Calculated properties

amorphous SiO2 with 4.1 OH per nm², etch step (*O)SiF3 + HF(g) → *OH + SiF4(g) (HF breaking the last Si-O back bond; once the site has reacted with 2 HF), at a site where one Si atom starts bonded to F at 1.57, F at 1.57, F at 1.57, O at 1.59 Å, 1.45 nm² cell by RPBE//r²SCAN+rVV10 (remark: not checked against measurements; a better way to the gas may need less; one patch of a glass that a learned potential made; one site of one small amorphous model; the surface is metastable, as it has a lower form) → product desorption energy -0.21 eV